{"compound": "slab model of the monoclinic Hf₀.₅Zr₀.₅O₂ (001) surface (P21/c, free-standing, 6 cation layers)", "system": "Hf/Zr alternating planes, 2×1 cell, bare surfaces, 2 Nd_Hf and 1 V_O per 53 Å² cell, dopants in the central layers", "method": "PBEsol on r2SCAN+rVV10 geometries", "remark": "not checked against measurements; its sign can depend on which middle layer the dopants took", "vacuum-level offset relative to its undoped value (high-E_vac face minus low-E_vac face, labelled prior to doping) [eV]": -0.24}
{"compound": "polar o-phase (Pca21) Hf₀.₅Zr₀.₅O₂ (001) film with 6 layers of metal ions and vacuum on both sides", "system": "P along c, Hf and Zr in alternate planes, 1×2 periodicity, 2 OH⁻ on the positive polar surface and 2 H⁺ on the negative polar surface, doping 2 Ga_Hf and 1 V_O per 53 Å², dopant sites in the top cation layer of the positive polar surface", "method": "LDA on r2SCAN+rVV10 geometries", "remark": "not checked against measurements; sensitive to the arrangement of H", "change in the vacuum level difference across the slab relative to the undoped slab (positively polarised face minus negatively polarised face) [eV]": 0.04}
{"compound": "substrate-free Hf₀.₅Zr₀.₅O₂ film 6 cation layers thick, cut parallel to the (101) plane of the tetragonal P42/nmc crystal", "system": "indexed on a 3.6 × 3.6 × 5.2 Å cell, Hf and Zr in alternate planes, with 2 H2O taken up on each face, doped with 1 Ge for Hf per 45 Å² cell, dopants in the outermost cation layer at the face with the higher vacuum level before doping", "method": "LDA on r2SCAN+rVV10 geometries", "remark": "not checked against measurements; sensitive to the arrangement of H", "vacuum-level offset relative to its undoped value (high-E_vac face minus low-E_vac face, labelled prior to doping) [eV]": -0.16}
{"compound": "polar o-phase (Pca21) Hf₀.₅Zr₀.₅O₂ (001) film with 6 layers of metal ions and vacuum on both sides", "system": "polar axis c, Hf and Zr in alternate planes, 1×2 cell, with 2 × (OH⁻ added on the positive face and H⁺ added on the negative face), doped with 1 N for O and 1 F for O per 53 Å² cell, dopants in the outermost cation layer at the polarization's negative face", "method": "PBEsol on r2SCAN+rVV10 geometries", "remark": "not checked against measurements; sensitive to the arrangement of H", "change in the vacuum level difference across the slab relative to the undoped slab (positively polarised face minus negatively polarised face) [eV]": -0.83}
{"compound": "substrate-free Hf₀.₅Zr₀.₅O₂ film 6 cation layers thick, cut parallel to the (101) plane of the tetragonal P42/nmc crystal", "system": "indexed on a 3.6 × 3.6 × 5.2 Å cell, Hf and Zr in alternate planes, with 2 H2O taken up on each face, doped with 2 Gd for Hf and 1 O vacancy per 45 Å² cell, dopants in the middle layers", "method": "r2SCAN on r2SCAN+rVV10 geometries", "remark": "not checked against measurements; sensitive to the arrangement of H; its sign can depend on which middle layer the dopants took", "vacuum-level offset relative to its undoped value (high-E_vac face minus low-E_vac face, labelled prior to doping) [eV]": 0.27}
{"compound": "polar o-phase (Pca21) ZrO₂ (001) film with 6 layers of metal ions and vacuum on both sides", "system": "polar c axis, 1×2 cell, 2 OH⁻ on the P+ face and 2 H⁺ on the P− face, 2 Ga_Zr + 1 V_O per 53 Å² cell, Ga in the outermost cation layer of the P− face", "method": "r2SCAN on r2SCAN+rVV10 geometries", "remark": "not checked against measurements; sensitive to the arrangement of H", "change in the vacuum level difference across the slab relative to the undoped slab (positively polarised face minus negatively polarised face) [eV]": 0.17}
{"compound": "polar o-phase (Pca21) Hf₀.₅Zr₀.₅O₂ (001) film with 6 layers of metal ions and vacuum on both sides", "system": "P along c, Hf and Zr in alternate planes, 1×2 periodicity, 2 OH⁻ on the positive polar surface and 2 H⁺ on the negative polar surface, doping 2 Dy_Hf and 1 V_O per 53 Å², dopant sites in the top cation layer of the positive polar surface", "method": "PBEsol on r2SCAN+rVV10 geometries", "remark": "not checked against measurements; includes a lasting rearrangement of the host; sensitive to the arrangement of H", "change in the vacuum level difference across the slab relative to the undoped slab (positively polarised face minus negatively polarised face) [eV]": -0.19}